When Ge2 O6 Sn1 Zr1 (#160) (at 6 GPa) is calculated with DFT (PBEsol), the lattice parameter a is 5.707 Å, the length of lattice vector c is 14.13 Å, the crystallographic density D$_{x}$ is 5.639 g/cm^3, the average nearest-neighbor distance is 1.990 Å, the shortest Sn–X distance (X in the first shell) is 1.993 Å and the largest Sn–ligand distance in the first coordination shell is 2.116 Å. When Cu3 Nb1 Ti2 (#156) is calculated with DFT-LDA, the crystallographic density D$_{x}$ is 7.654 g/cm^3, the average nearest-neighbor distance is 2.607 Å, the lattice parameter a is 2.670 Å, the length of lattice vector c is 13.33 Å and the average nearest-neighbor distance at the 12-coordinate Nb site is 2.765 Å. When Br1 Cl5 Cs1 Ga2 Rb1 (#44) is calculated with PET-OMat-S+D3(BJ) (machine-learned potential) (remark: without LO-TO splitting), the top zone-centre optical mode is 246 cm^-1. When As1 Co2 Dy2 Pt6 (#38) is calculated with DFT (PBE) (remark: 4f levels left out), the computed lowest unoccupied minus highest occupied band energy on the Brillouin-zone sampling grid (can exceed the band gap, 0 if smaller than 0.1 eV) is 0.00 eV.